First-principles data

1. ordered In0.5Al0.5F3 in R-3: r2SCAN+rVV10 vertical energy spacing from the valence band edge to the next band below 0.12 eV, minimum splitting between the top two valence bands near the VBM 0.00 eV, splitting between the spin-up and spin-down conduction band minima 0.00 eV, magnitude of the exchange splitting of the valence band edge 0.00 eV
2. LiSbClF5 in P1: r2SCAN+rVV10 vertical energy spacing from the valence band edge to the next band below 0.24 eV, smallest splitting between the lowest and next conduction bands near the conduction band minimum 4.37 eV, minimum splitting between the top two valence bands near the VBM 0.07 eV
3. YInF6 in P2_1/m: r2SCAN+rVV10 vertical energy spacing from the valence band edge to the next band below 0.29 eV, smallest splitting between the lowest and next conduction bands near the conduction band minimum 1.78 eV, minimum splitting between the top two valence bands near the VBM 0.10 eV, splitting between the spin-up and spin-down conduction band minima 0.00 eV, magnitude of the exchange splitting of the valence band edge 0.00 eV